Simulation summary

Crystal  Space group  Case  Functional  E_strained − E_unstrained [meV atom⁻¹]  Half-trace of the in-plane stress tensor (compression negative) [GPa]
GeSiN2O  Cm  +1.5% biaxial strain in the (001) plane, other dimensions held  PBEsol  5.119  4.256